DFT results

At the PBE level, AlFeMo in I4mm, #107 (remark: doubtful: it includes the strain energy of another functional's geometry) shows a formation energy of -0.15 eV/atom.
According to SevenNet-0+D3(BJ) (machine-learned potential), AlN6Sc3Y2 in P3m1, #156 has a formation energy of -1.82 eV/atom.
According to SevenNet-0 (machine-learned potential), La2AuCuSe4 in Pma2 has a formation energy of -1.32 eV/atom.
At the LDA level, Al2As3Ga in Cmc2_1, #36 shows a formation energy of -0.41 eV/atom.
According to PW91, AgLi2P in P6_3/mmc, #194 has a formation energy of -0.52 eV/atom.
At the PBEsol level, YAl2Ge2 in P-3m1 shows a formation energy of -0.45 eV/atom.
According to PBE, GaO3Sc in R3c, #161 has a formation energy of -2.63 eV/atom.
According to SevenNet-l3i5 (machine-learned potential), LaS3Sc2 in Immm, #71 has a formation energy of -1.95 eV/atom.
At the MACE-MPA-0+D3(BJ) (machine-learned potential) level, delafossite CuO2Rh in R-3m, #166 shows a formation energy of -0.68 eV/atom.
According to r²SCAN, LiO3Os in R-3c, #167 has a formation energy of -1.46 eV/atom.
According to PBE, a 2D slab of GeSeSnTe in Pm, #6 (thickness 1 layer) (remark: doubtful: it includes the strain energy of another functional's geometry) has a formation energy of -0.19 eV/atom.
At the PBEsol level, C2NbTa in C2/m, #12 shows a formation energy of -0.66 eV/atom.